Computed values

Calculations on tetragonal Co2ZrCa [P4/mmm, No. 123] (keeping the CaZrIr2 lattice) with DFT-PBEsol (remark: doubtful) yield an average Fermi velocity of 2.754 10⁵ m/s.